First-principles data

Crystal; Symmetry; System; Theory; Specific surface energy [J m⁻²]
ditantalum carbide (Ta2C); No. 162; (10-10) slab, slab thickness = 10.9 Å; PBEsol; 3.66